Simulation summary

At the r²SCAN level, Mo5As4 [I4/m] (anion: As) shows an energy of hydrolysis to AsH3 of 0.18 eV per H₂O.